Compound  Symmetry  System  Functional  Wire-grid extinction ratio at 193 nm [dB]  Wire-grid transmittance at 193 nm [%]
Al9 B2 Cr1 O18  #1  -  Meep, on r2SCAN+U with the gap of HSE06  0.1  96
Ni3 O8  #148  -  Meep, on r2SCAN  9.3  36
Co2 Fe13  #12  -  Meep, on r2SCAN  6.3  21
SmCrO3  Pnma  -  Meep, on r2SCAN+U with the gap of HSE06  21.5  26
Co6Si2B  P-62m  -  Meep, on r2SCAN  27.7  28
F6 In1 Ni1  #2  gap: G0W0, wavelength: 193, period: 100, width: 30, height: 150  Meep, on r2SCAN with the gap of VASP's G₀W₀@r2SCAN  13.4  46
S4 Si1 Zn2  #82  -  Meep, on r2SCAN with the gap of HSE06  33.4  21
Cu1 Mg1 Sn1  #216  -  Meep, on r2SCAN  6.7  25